Computed values

CrV₃Zr₄As₄(301̄) [P2₁/m] was studied in r²SCAN, where its surface energy equals 1.87 J/m2. Within PBEsol+DMFT at 600 K with a fixed double counting, ordered Hf₀.₅Ti₀.₅Mn₂ [Cmc2₁] (double counting: fixed, bands: pbesol, kelvin: 600) is found to have a magnetic ions' share of the states at the poorer edge of the gap by DMFT, taken as 0 if there is no gap or a wide band sets it of 0.00 %. Within r²SCAN+rVV10, ScNiSe [P1̄] is found to have a density of 5.58 g/cm³, an energy above competing phases of 69 meV/atom, a cohesive energy of 5.16 eV/atom and a states at Fermi level of 0.54 per eV per atom. The (102) surface of ZrNbFe4Sn2 [P4/mmm] was studied in r²SCAN+rVV10, where its surface energy equals 1.99 J/m2. Ti₅Si₂C₃ MAX phase(011̄8) was studied in r²SCAN, where its work function equals 3.44 eV. Zn₂PdNb [P4mm] was studied in r²SCAN, where its volume equals 15.0 Å³/atom. Within r²SCAN, Cu8Bi [P21/c] is found to have a volume of 14.2 Å³/atom. OsLuTm₄Te₄ [Cm] was studied in r²SCAN+rVV10, where its density equals 9.28 g/cm³ and its states at Fermi level equals 0.343 per eV per atom. ZnCdNa₂Br₄(101) [I4̄2m] was studied in r²SCAN (remark: perhaps lowered by a distortion), where its surface energy equals 0.03 J/m2. In₂BiTe₄ [I4/m] was studied in r²SCAN+rVV10, where its shear modulus equals 14 GPa and its Young's modulus equals 33 GPa. Within r²SCAN, Ca3NbO5 [P21/c] is found to have a volume of 13.2 Å³/atom. AuSiNS [Pccn] was studied in r²SCAN+rVV10, where its density equals 6.68 g/cm³, its energy above competing phases equals 96 meV/atom and its cohesive energy equals 4.78 eV/atom.